Calculated properties

Compound	Method	Remark	Result
(31-41) twin–matrix interface in WC-type WC	r²SCAN	not checked against measurements	W_sep (to plain, relaxed crystal faces) 4.73 J m-2; energy per unit area to cleave the defect-free crystal along the boundary planes 8.44 J m-2
BCC W asymmetric tilt GB (Σ3, GB planes (11-1)/(-1-15), tilt axis [1-10])	r²SCAN	not checked against measurements	W_sep (to plain, relaxed crystal faces) 6.53 J m-2; energy per unit area to cleave the defect-free crystal along the boundary planes 7.95 J m-2
the Σ9 (552)/(-1-12)[1-10] asymmetric tilt grain boundary in fcc Al	r²SCAN	not checked against measurements	W_sep (to plain, relaxed crystal faces) 1.55 J m-2; energy per unit area to cleave the defect-free crystal along the boundary planes 2.16 J m-2
the Σ57 (774)[1-10] symmetric tilt grain boundary in bcc Nb	r²SCAN	not checked against measurements	W_sep (to plain, relaxed crystal faces) 3.74 J m-2; energy per unit area to cleave the defect-free crystal along the boundary planes 4.98 J m-2
(311) twin boundary in rutile TiO2	r²SCAN	not checked against measurements; may depend on the cell's size	W_sep (to plain, relaxed crystal faces) 1.78 J m-2
Σ13 (510)[001] symmetric tilt grain boundary in diamond-cubic Ge	r²SCAN	not checked against measurements; may depend on the cell's size	W_sep (to plain, relaxed crystal faces) 1.92 J m-2
the Σ3 (7 7 -11)/(-5 -5 13)[1-10] asymmetric tilt grain boundary in fcc Ir	r²SCAN	not checked against measurements	W_sep (to plain, relaxed crystal faces) 4.69 J m-2; energy per unit area to cleave the defect-free crystal along the boundary planes 5.97 J m-2
monoclinic HfO2 with a (201) twin boundary	r²SCAN	not checked against measurements	W_sep (to plain, relaxed crystal faces) 1.71 J m-2; energy per unit area to cleave the defect-free crystal along the boundary planes 3.30 J m-2